Computed values

| Compound | System | Theory | Remark | Result |
|---|---|---|---|---|
| substrate-free Hf0.5Zr0.5O2 film with a thickness of 8 cation layers, cut parallel to the (011) plane of the polar Pca21 crystal | polar axis c, Hf and Zr in alternate planes, with 1 × (O replaced by NH) on each face per 37 Å² cell, faces named by its polarization as cut | r2SCAN+rVV10 | not checked against measurements; the film left that phase as it relaxed, and what it became depends on the search; rough, as the bare film leaves this phase | reaction energy ΔE per replacement of O with NH on the pristine film, consuming NH3 and releasing H2O (negative if favourable) 1.196 eV |
| substrate-free HfO2 film with a thickness of 6 cation layers, cut parallel to the (001) plane of the polar Pca21 crystal | 1 × (2 Cl in place of one O) on each side of the 26 Å² cell, polar c-axis, sides named by the as-cut polarization direction | PBEsol on r2SCAN+rVV10 geometries | not checked against measurements; the film left that phase as it relaxed, and what it became depends on the search; rough, as the bare film leaves this phase | substitution energy per O replaced with 2 Cl, relative to the clean slab, with HCl as reactant and H2O as by-product (negative if exothermic) -0.684 eV |
| substrate-free ZrO2 film with a thickness of 2 cation layers, cut parallel to the (001) plane of the polar Pca21 crystal | c as the polar axis, 1 O²⁻ taken from the negative surface and placed on the positive one per 1×2 cell of area 53 Å², polarity that of the as-cut slab | r2SCAN+rVV10 | not checked against measurements; the film left that phase as it relaxed, and what it became depends on the search; rough, as the bare film leaves this phase | energy change ΔE on adding charges to the faces of the bare film, per pair (negative if exothermic) 0.337 eV |